Computed values

ZnRh6Ir (P4/mmm), point defect Ru_Rh (next to 4 Ir and 8 Rh), 1 in every 24 substituted by r²SCAN+SOC → mean density of states in a window of roughly ±0.4 eV centred on EF 1.004 states/eV per atom
Si11C (P-4m2), P substituting for Si (site 4 of 6), 1 in 44 by r2SCAN meta-GGA → mean density of states in a window of roughly ±0.4 eV centred on EF 0.123 states/eV per atom
Zr3O2 (R-3c) by WC → mean density of states in a window of roughly ±0.4 eV centred on EF 0.321 states/eV per atom
Al3ZnNi4 (P4/mmm), (110) facet, film thickness 8.1 Å by HSE06 hybrid DFT → theoretical bandgap 0.00 eV